We ran HSE on Sc on Hf's site in HfO2 [Pca21] (charge 0, spin 1/2, about C1 symmetry, nucleus: Sc with 7 O at 2.11 to 2.31 Å, part of the defect, 2.16 Å from the atom with the most spin) (remark: a lower, rearranged state exists; the electron may be partly the host's own) and found that its net unpaired spin inside the atomic Voronoi polyhedron is -0.010 electrons, its N_s↑ − N_s↓ in the atom's PAW sphere is -0.001 electrons, its site-projected net spin of p character (PAW sphere) is -0.002 electrons and its d-projected spin magnetization within the atom's PAW sphere is -0.010 electrons.

We ran DD-PBE0 on HSE06 geometries on Al on Hf's site next to F on O's site in HfZrO4 [Pc] (polar orthorhombic phase, Hf and Zr in alternate (001) planes, charge +1, spin 1/2, on the O site with 2 Hf and 1 Zr at a mean 2.11 Å, about C1 symmetry, nucleus: Al with 5 O at 1.84 to 1.96 Å, part of the defect, 1.96 Å from the atom with the most spin) (remark: a lower, rearranged state exists) and found that its net unpaired spin inside the atomic Voronoi polyhedron is -0.008 electrons.